- YScH [#194]: r²SCAN (remark: the magnetic order is undecided) magnetic moment 0.24 μB/atom
- Th2Hf2P2O5 [#139]: r²SCAN formation energy -3.10 eV/atom
- KBiTeSe [#160]: r2SCAN+rVV10 calculated band gap 1.53 eV
- Hf2Pt2InSb [#122]: r2SCAN+rVV10 density 12.90 g/cm³, energy above competing phases -114 meV/atom, cohesive energy 6.20 eV/atom
- YZrN2 [R-3m], spin-orbit: if heavy: linear response in r2SCAN electron-phonon coupling λ in r2SCAN, with any correction for spin-orbit coupling 0.46
- YZn3(211) slab [#62]: r²SCAN surface energy 1.27 J/m2
- LiCaTiWO6 [#146]: r2SCAN+rVV10 volume 10.9 Å³/atom
- Lu2Mo2O7 [#88]: r2SCAN+U volume 12.1 Å³/atom
- ZnTl2SiP4 [#121]: r²SCAN density 5.69 g/cm³, energy above competing phases 144 meV/atom, cohesive energy 3.07 eV/atom
- lutetium tritelluride [#63]: rev-vdW-DF2 volume 29.2 Å³/atom
- disilicon carbide [#4]: r²SCAN calculated band gap 0.00 eV
- BeSiS3(110) slab [#53]: r²SCAN (remark: perhaps lowered by a distortion) surface energy 0.32 J/m2
- BaIr4B4 [#86]: r²SCAN density 13.03 g/cm³, energy above competing phases 39 meV/atom, cohesive energy 6.59 eV/atom, states at Fermi level 0.47 per eV per atom
- InAlSi2O6 [I41/a], temperature: 300: Boltzmann equation in r2SCAN mean width of the phonons, as a share of their frequency, in r2SCAN at 300 K 12.4 %
- Sr6Ca2YO9 [P-3m1]: r2SCAN+rVV10 shear modulus 69 GPa, Young's modulus 170 GPa
- Ni3GaAlGe [#187]: PBEsol density 6.98 g/cm³, energy above competing phases 57 meV/atom, states at Fermi level 0.52 per eV per atom
- TaV3B6(113) slab [#38]: r²SCAN surface energy 2.66 J/m2
- Y2Au6Cd [Immm], (211) surface: r²SCAN work function 3.87 eV
- CdBe4Te5 [#115], temperature: 300: HSE06 lattice thermal conductivity in its best direction at 300 K by the Boltzmann equation in HSE06 15.43 W/(m K), mean lattice thermal conductivity with one isotope of each element at 300 K by the Boltzmann equation in HSE06 13.72 W/(m K), share of the heat-carrying phonons' scattering that is by four-phonon collisions at 300 K by the Boltzmann equation in HSE06 9.1 %, free path beyond which half of the heat is carried at 300 K by the Boltzmann equation in HSE06 63.9 nm, lattice thermal conductivity along a at 300 K by the Boltzmann equation in HSE06 15.43 W/(m K), lattice thermal conductivity along b at 300 K by the Boltzmann equation in HSE06 15.43 W/(m K)
- Ra2YBiO6 [#225], temperature: 900, bands: hse06, carriers: electrons, doping: 19: phonons at Γ and the response to a field (r2SCAN) static permittivity, as AMSET was given it 23.9, polar phonon's effective energy 49 meV
- SrCa3O4 [#221]: HSE06 calculated band gap 5.02 eV
- POF3 [R3m]: HSE06+D3 magnetic moment 0.00 μB/atom
- ScWC2 [P63/mmc], (11-28) surface: r²SCAN surface energy 2.19 J/m2
- HgZn2S3 [#43]: r²SCAN lattice thermal conductivity in its best direction at 300 K by the Boltzmann equation in r2SCAN 1.88 W/(m K)
- Cu3BN [#164]: r²SCAN magnetic moment 0.00 μB/atom
- Y4BiTe3 [#221]: PBEsol volume 28.6 Å³/atom
- Li3Cd2SiAs [#115]: r²SCAN density 4.55 g/cm³, energy above competing phases 106 meV/atom, cohesive energy 2.42 eV/atom
- MgGa2Te2Se2 [#166]: r2SCAN+rVV10 volume 27.6 Å³/atom
- ErCo2Zn2C [P4/mmm]: r²SCAN volume 13.1 Å³/atom
- defect chalcopyrite manganese thiogallate: Boltzmann equation in the hybrid HSE06 (remark: without scattering by spins) ratio of the best direction's lattice thermal conductivity to the worst's at 300 K by the Boltzmann equation in HSE06 1.44, lattice thermal conductivity in its worst direction at 300 K by the Boltzmann equation in HSE06 10.26 W/(m K), mean lattice thermal conductivity in HSE06 at 300 K 11.76 W/(m K)
- Mg3Mo5Rh4(001) slab [#123]: r²SCAN surface energy 1.65 J/m2
- Mg7Ti9N16 [R-3m]: r²SCAN density 4.42 g/cm³, energy above competing phases -2 meV/atom, cohesive energy 5.71 eV/atom, states at Fermi level 0.15 per eV per atom